Simulation summary

1. Au₈InSn₂ (C2/m, No. 12): DFT (r2SCAN) cell volume per atom 19.2 Å³ per atom
2. C6H2F4 (P21/c), at 4 GPa: PET-OMat-S+D3(BJ) (machine-learned potential) lowest zone-center optical phonon frequency (negative if imaginary) 64.52 cm⁻¹
3. Mo₂Se (P3̄m1, No. 164): DFT (LDA) (remark: doubtful: it includes the strain energy of another functional's geometry) formation enthalpy 0.16 eV atom⁻¹
4. Pt₃Ni (P4/mmm, No. 123): PBEsol+DMFT largest screened d-shell local moment in the paramagnetic phase 0.336 μB, largest equal-time local magnetic moment of any d shell 1.063 μB, m*/m_band 1.305
5. Ti10ON (P-1): DFT-PBEsol electronic density of states near the Fermi level (within about 0.4 eV) 0.876 states/eV per atom
6. Na4AlGaF10 (C2/m), +1.8% shear strain between [100] and [010]: DFT-PBEsol median of the optical transition energies 14.46 eV, elastic strain energy 0.196 meV atom⁻¹, shear component of the stress tensor 0.285 GPa
7. Sc2BiSbSe6 (Cm): DFT (LDA) hole conductivity effective mass (directional harmonic mean) 0.572 mₑ
8. Hf2Ni3CuAl2 (P3m1): DFT (r2SCAN) electronic density of states near the Fermi level (within about 0.2 eV) 0.367 states/eV per atom
9. HfPdAgAl (P4̄3m, No. 215): DFT-PBEsol electronic density of states near the Fermi level (within about 0.4 eV) 0.415 states/eV per atom, relative energy E_rel (reference: F4̄3m ordering) -3.411 meV atom⁻¹
10. Sc3Zn (Pm-3m): DFT-PBEsol elastic stiffness constant C44 43.72 GPa, ν_VRH 0.256, polycrystalline P-wave velocity 5.285 km s⁻¹, v_t (polycrystal) 3.028 km s⁻¹, θ_D from the mean sound velocity 366.7 K
11. ZnRhTe (F-43m): DFT-PBEsol density 8.688 g cm⁻³, mean nearest-neighbour distance 2.638 Å, a-axis lattice constant 6.093 Å, average nearest-neighbor distance at the 4-coordinate Zn site 2.638 Å
12. FeRh₂In (P4/mmm, No. 123), parallel magnetic moments: AM05 net magnetization 1.05 μ_B/atom
13. silicon(IV) sulfide (C2/m, No. 12): SOGGA bulk modulus B 76 GPa
14. Ti₆Al₂O (P3̄m1, No. 164): WC optical reflectance for 589 nm light 54.50 %, refractive index at a wavelength of 589 nm 2.998, k at 589 nm 3.220, refractive index at a wavelength of 193 nm 1.641, k at 193 nm 1.999
15. Mn₆BGe₂ (P6̄2m, No. 189): PBEsol+DMFT largest screened d-shell local moment in the paramagnetic phase 2.880 μB, largest equal-time local magnetic moment of any d shell 3.201 μB
16. RbCuMnTe2 (I-4m2), +2.4% uniaxial strain along [001]: hybrid DFT (HSE06) average transverse strain -0.453 %
17. WMo₂TiSe₈ (P3m1, No. 156): rVV10 cell volume per atom 21.7 Å³ per atom
18. antimony(III) sulfide (R3̄c, No. 167): DFT (LDA) calculated energy band gap 1.04 eV; vs experiment: Sb2S3 (orthorhombic, Pnma): band gap 1.72 eV (298 K, direct)
19. Ca3SiO (Imma), +1% uniaxial strain along [010]: SOGGA elastic strain energy 0.669 meV atom⁻¹, longitudinal stress in uniaxial tension (+) or compression (−) 1.175 GPa
20. HfZrO₆ (Pm, No. 6): r2SCAN+D3(BJ) (remark: doubtful) electron band mass 1.02 mₑ
21. Ir₃NiCu₂ (P4mm, No. 99), constrained to the Co₃NiCu₂ lattice: DFT-PBEsol electronic density of states near the Fermi level (within about 0.2 eV) 0.719 states/eV per atom
22. VAu₃ (Pm3̄m, No. 221): OFR2 electronic density of states near the Fermi level (within about 0.2 eV) 0.842 states/eV per atom, average v_F 3.073 10⁵ m/s, degree of spin polarisation around E_F 44.34 %, largest local spin magnetic moment μ_spin 2.553 μB
23. Sr3Ga (P4/mmm): DFT (LDA) electronic density of states near the Fermi level (within about 0.2 eV) 0.942 states/eV per atom, average v_F 2.942 10⁵ m/s
24. BaSrLaFeO₆ (F4̄3m, No. 216): SCAN0 (remark: not the ground state) calculated energy band gap 2.87 eV
25. Zr4N3 (C2/m): r2SCAN+SOC (remark: doubtful: it includes the strain energy of another functional's geometry) formation enthalpy -1.71 eV atom⁻¹
26. C6H12Se2 (P-1), at 0.5 GPa: HSE06+D3 cell volume per atom 10.2 Å³ per atom
27. V₄C₂SnGe (P6̄m2, No. 187): DFT (r2SCAN) cell volume per atom 12.6 Å³ per atom
28. CrNi₆Sn (P4/mmm, No. 123): PET-OMat-S (machine-learned potential) bulk modulus B 175 GPa
29. CuAu-ordered silver indium diselenide (P4̄m2, No. 115): DFT (r2SCAN) density 5.642 g cm⁻³, mean nearest-neighbour distance 2.625 Å; vs experiment: AgInSe2 (chalcopyrite, I-42d): density 5.8 g/cm³
30. Mg₃Nb₆O₁₁ (P3̄m1, No. 164), (101̄0) plane strained biaxially by +0.75%: DFT-PBEsol (remark: doubtful: the gap is so narrow that the bands may be crossed or inverted) calculated smallest direct gap 0.630 eV
31. L12 Pt₃Sn, -2% [111] uniaxial strain: DFT (r2SCAN) a-axis lattice constant 4.019 Å, density 18.02 g cm⁻³, mean nearest-neighbour distance 2.816 Å, minimum distance from Pt to its nearest neighbors 2.816 Å, d_max from Pt to its first coordination shell 2.868 Å, average transverse strain 0.749 %; vs experiment: unstrained Pt3Sn (cP4, Pm-3m): a = 3.99 Å
32. Nb5Ru (Cmmm): TASK electronic density of states near the Fermi level (within about 0.2 eV) 0.694 states/eV per atom